DFT results

Compound & System & Theory & Electron affinity χ [eV] & lab value \\
\hline
AlN & (11-20) face, film 9.3 angstroms in thickness & LDA & 3.0 & AlN (P63mc): electron affinity 1.9 eV \\